According to B2GP-PLYP-D3(BJ)//ωB97X-D3(BJ), the gas-phase dissociation BMe2Br → BMe2 + Br (remark: not checked against measurements) has a ΔE$_{diss}$(0 K) of 4.50 eV. At the LAK on r2SCAN geometries level, an O atom (bonded to 1 In and 2 Ga; 2.35 Å from the defect) at an O vacancy (charge 0; the missing O was bonded to 1 In, 2 Ga and 1 Zn; nearest metals Ga at 1.5 Å, Zn at 1.7 Å, Ga at 2.4 Å, In at 2.5 Å and In at 3.5 Å) in a-InGaZnO$_4$ (cooling rate 270 K/ps) (remark: such values missed their lab check; a learned potential made the glass) shows a C_Q(¹⁷O) of 5.19 MHz. According to ωB97M(2)//PBE0-D3(BJ), the gas-phase reaction AlMe2(NEt2) → AlHMe2 + EtN=CHMe (remark: not checked against measurements) has a ΔH$_{rxn}$ at 298 K of 165.0 kJ/mol. According to scalar-relativistic r2SCAN, an isolated neutral K–Ti atom pair (lowest-lying state found, measured from the free-atom dissociation limit) (remark: not checked against measurements) has a potential energy of interaction with the atoms 0.2 Å apart of 8078.2 eV, a potential energy of interaction with the atoms 0.25 Å apart of 5154.8 eV, a potential energy of interaction with the atoms 0.3 Å apart of 3391.4 eV, a potential energy of interaction with the atoms 0.35 Å apart of 2321.9 eV, a potential energy of interaction with the atoms 0.4 Å apart of 1640.0 eV and a potential energy of interaction with the atoms 0.45 Å apart of 1188.9 eV. According to r2SCAN+rVV10, the reaction SiH2Cl2(g) → SiHCl2* + H* (dissociative adsorption) at the two atoms of one dimer (bare Si and bare Si) on clean Si(001)-2×1, with one Sb atom just under the site (2.36 nm² cell) has a d(Si–Si) at the TS (bond formed) of 2.74 Å, a d(H–Si) at the TS (bond formed) of 1.64 Å, a TS bond length of the Si–H bond that is cleaved of 1.66 Å and a lower-bound estimate of the transition structure's imaginary frequency of 84 1/cm. At the r2SCAN+rVV10 level, a free-standing (101) slab of tetragonal (P42/nmc) Hf$_{0.5}$Zr$_{0.5}$O$_2$ with 5 cation layers (indices for lattice parameters 3.6, 3.6 and 5.2 Å, cation planes alternately Hf and Zr, ε$_{biaxial}$ = +1.5%, pristine surfaces) (remark: this method missed its lab check; it may have no barrier to the lower form; only metastable) shows an interlayer relaxation between cation layers 1 and 2 relative to the bulk (numbered from the positive polar surface) of -1.1 %, an interlayer relaxation between cation layers 2 and 3 relative to the bulk (numbered from the positive polar surface) of -0.2 %, an interlayer relaxation between cation layers 3 and 4 relative to the bulk (numbered from the positive polar surface) of 0.0 % and an interlayer relaxation between cation layers 4 and 5 relative to the bulk (numbered from the positive polar surface) of -1.0 %. According to LAK on r2SCAN geometries, a Ga atom (bonded to 5 O at 1.90 to 2.01 Å) (the higher in coupling of 2 such) in amorphous Ga2O3 (defect-free, quenched sample 4) (remark: such values missed their lab check; a learned potential made the glass) has a quadrupole interaction constant C_Q of the ⁷¹Ga nucleus of 24.5 MHz. According to r2SCAN, Hf on Si's site next to a vacancy of O in α-quartz SiO2 (P3221) (net spin 0 μB at charge +2 and 1 μB at charge +1, in a metastable form at charge +1) (remark: it has rearranged away from the named sites; one charge is never the lowest (negative U); an unsure charge correction; such energies were too low in their lab check) has a vertical optical transition energy for electron ionization at q = +1 of 4.28 eV and a vertical emission energy for recombination of a valence band hole with the defect in charge state +1 of 2.32 eV. According to r2SCAN+rVV10, tBuOH adsorbed on amorphous Al2O3 with 7.2 OH per nm² (intact molecule, surface coverage 0.90 nm^-2) (remark: one small patch, and a learned potential made the glass; the surface is metastable, as it has a lower form) has a deformation energy of the substrate of 0.40 eV, an adsorbate contribution to the deformation energy of 0.07 eV, an interaction term of the adsorption energy, with adsorbate and surface in their deformed geometries of -1.67 eV and an E$_{ads}$,nl (nonlocal dispersion part of the adsorption energy) of -0.34 eV. According to HSE06, B2 AlSc (Pm$\bar{3}$m) (remark: not checked against measurements) has a ρλ at constant λ of 19.6 ×10⁻¹⁶ Ω m². At the rev-vdW-DF2//r2SCAN+rVV10 level, the etch step *Hf + *OH + HF(g) + H2O(g) → *Hf-F + H2O(g) + H2O(g) (HF turning OH into H2O, with H2O as the proton's relay) on amorphous HfO$_2$ surface bearing 6.7 OH per square nanometre (simulation cell with a 1.19 nm² cross-section parallel to the surface) (remark: not checked against measurements; one patch of a glass that a learned potential made; the barrier may be largely the molecule's release from another site) shows a reaction barrier with respect to the adsorbed reactant of 0.37 eV, an energy of the TS referenced to the separated reactants of -1.17 eV and a reverse barrier from the adsorbed products of 0.39 eV. At the ωB97M-V//ωB97X-D3(BJ) level, gaseous Ru(OH)⁺ (cation of: hydroxoruthenium) shows a spin degeneracy of the electronic ground state of 5. According to transition-state theory on rev-vdW-DF2, an individual Au adatom on the (2×1) reconstruction of Si(100) with all dimer atoms singly H-terminated (remark: the same calculation in r2SCAN+rVV10 missed its lab check on barriers; it has partly or wholly broken a bond of the surface; the prefactor is assumed, and may be tenfold off) has a hop frequency per pathway in the second easiest direction at 25 °C of 4.4e-07 s⁻¹, a hop frequency per pathway in the second easiest direction at 100 °C of 0.0039 s⁻¹, a hop frequency per pathway in the second easiest direction at 250 °C of 130 s⁻¹ and a hop frequency per pathway in the second easiest direction at 400 °C of 46000 s⁻¹. At the r2SCAN+rVV10 level, single Na atom on freestanding graphene containing a C monovacancy at 6% biaxial tension (remark: this method missed its lab check) shows a maximum binding energy over all sites, relative to the free atom (positive = bound) of 2.59 eV, an energy at the most stable site relative to bulk Na of -1.46 eV and a relative energy of the deepest site (zero: adatom on pristine sheet) of -1.10 eV. According to r2SCAN + a Boltzmann size-effect model, Al$_3$Pt$_2$ (P$\bar{3}$m1) (grain-boundary-free, perfectly rough surfaces (p = 0), orientationally averaged) (remark: not checked against measurements; its bulk resistivity comes from a calculation that missed its lab check) has a thin-film resistivity at 295 K and 5 nm thickness of 22.9 μΩ cm, a thin-film resistivity at 295 K and 10 nm thickness of 15.4 μΩ cm, a thin-film resistivity at 295 K and 20 nm thickness of 11.1 μΩ cm and a thin-film resistivity at 295 K and 50 nm thickness of 8.29 μΩ cm. According to r2SCAN, a Ga atom (bonded to 4 O at 1.83 to 1.92 Å) in amorphous In-Ga-Zn oxide (In:Ga:Zn = 2:3:1) (defect-free, quenched sample 1) (remark: such values missed their lab check; a learned potential made the glass) has a quadrupole interaction constant C_Q of the ⁷¹Ga nucleus of -24.1 MHz and a quadrupole asymmetry parameter η of 0.74. At the HSE06 level, an O vacancy holding one H (charge 0; as H on metal; the missing O was bonded to 4 Zn; nearest metals Zn at 1.7 Å, Zn at 2.0 Å, Zn at 2.3 Å, Zn at 2.7 Å and Zn at 3.2 Å) in amorphous GaZnO_x (Ga/Zn = 1/2) (remark: not checked against measurements; a learned potential made the glass; it may ionize in a larger cell) shows an energy relative to the average of the two neighboring charge states (positive if this form is never stable) of 0.37 eV. At the HSE06 on r2SCAN geometries level, a Zn atom (bonded to 4 O; 2.08 Å from the defect) at an O vacancy holding one H (charge -1; as H on metal; the missing O was bonded to 1 In and 3 Zn; nearest metals Zn at 1.5 Å, Zn at 2.0 Å, Zn at 2.1 Å, In at 2.1 Å and In at 3.5 Å) in amorphous In-Zn oxide (In:Zn = 1:3) (remark: such values missed their lab check; a learned potential made the glass; it may ionize in a larger cell; metals trap two of the electrons, and in HSE06 such forms are almost never as stable as charge +1; the sign means little, as η is near 1) shows a ⁶⁷Zn C_Q of -30.9 MHz. At the LAK level, Li$_2$Tl (Cmcm) (crystal structure from r2SCAN, cell edges a, c, b in order of increasing length) shows an areal ballistic conductance for transport normal to the (111) plane of 0.546 ×10¹⁵ S/m². According to B2GP-PLYP-D3(BJ)//ωB97X-D3(BJ), dissociative electron attachment to gas-phase PClBr$_2$ yielding Br⁻ and PClBr (remark: not checked against measurements) has a thermochemical threshold E$_{th}$(0 K) of -0.69 eV. According to r2SCAN-D4//ωB97X-D3(BJ), gaseous ZnCl(O2CH) (name: chloro(formato)zinc) (remark: not checked against measurements) has an IP_vert of 10.57 eV, an adiabatic IE with rearrangement upon ionization of 10.64 eV, an adiabatic electron affinity (AEA) of 1.09 eV and a negative-ion vertical detachment energy of 2.35 eV. At the rev-vdW-DF2 level, adsorbed N$_2$H$_4$ on Ru(0001) (remark: this method missed its lab check) shows an adsorption energy ΔE$_{ads}$ (exothermic negative) of -1.74 eV and a formation energy ΔE$_f$ with respect to gaseous NH$_3$ and H$_2$ of 0.16 eV. At the detailed balance with unit sticking on r2SCAN+rVV10//rev-vdW-DF2 level, SiF3N(CH3)2 adsorbed on Si-terminated NbSi2(10-12) (remark: the same calculation in rev-vdW-DF2 missed its lab check on binding energies) shows a base-10 logarithm of the desorption rate constant in s⁻¹ at 200 °C of 11.4, a base-10 logarithm of the desorption rate constant in s⁻¹ at 300 °C of 12.4 and a base-10 logarithm of the desorption rate constant in s⁻¹ at 400 °C of 13.0. According to rev-vdW-DF2, the band of the Mo-O stretch of O bonded to Mo (one mode per cell) at the reacting site after the step O-H* + MoO2Cl2 → O-MoO2Cl* + HCl on hydroxyl-covered wurtzite-type ZnO(0001) with 5.6 bridged OH groups per nm² (cell covering 1.1 square nanometres) (remark: not checked against measurements; the slab has an unscreened polarization field; the product may have lower forms) has an out-of-plane IR intensity per cell of 100 km/mol.